| compound | system | method | remark | log10 rate constant (cm3 molecule-1 s-1, 100 °C, high-P limit) | log10 rate constant (cm3 molecule-1 s-1, 200 °C, high-P limit) | log10 rate constant (cm3 molecule-1 s-1, 300 °C, high-P limit) | log10 rate constant (cm3 molecule-1 s-1, 400 °C, high-P limit) |
|---|---|---|---|---|---|---|---|
| vapor-phase ligand metathesis of SiCl(CH3)3 with AlH3 giving SiH(CH3)3 and AlH2Cl | - | transition-state theory with Eckart tunneling on PBE0-D3(BJ)//ωB97X-D3(BJ) | not checked against measurements | -14.1 | -14.0 | -13.9 | -13.9 |
| gas-phase insertion WH2Cp2 + SiCl2 → WH(SiHCl2)Cp2 | - | transition-state theory with Eckart tunneling on ωB97M-V//ωB97X-D3(BJ) | this method missed its lab check on rates; may be far slower at low pressure | -21.2 | -19.9 | -19.1 | -18.5 |
| gas-phase reaction HfCpCl3 + HOSiH2OSiH2OH → Hf(OSiH2OSiH2OH)CpCl2 + HCl | second reactant: a molecular model of a pair of neighbouring silanols; surface modeled: silica | transition-state theory with Eckart tunneling on r²SCAN-D4//ωB97X-D3(BJ) | not checked against measurements; a proton relay through the neighboring OH wasn't searched, and can be far lower; another of the model's groups binds in the highest saddle, which may lie too low; overstated, as the saddle lies below the reactants | -13.7 | -14.6 | -15.1 | -15.5 |
| gas-phase silyl group transfer between Nb(CH3O)5 and SiH4 producing Nb(CH3O)4(SiH3) and CH3OH | - | transition-state theory with Eckart tunneling on PBE0-D3(BJ)//ωB97X-D3(BJ) | not checked against measurements | -29.4 | -26.1 | -23.8 | -22.2 |